Calculated properties

We ran r²SCAN on MnN (P63mc) (remark: the magnetic order is undecided) and found that its magnetic moment is 0.0 μB per atom.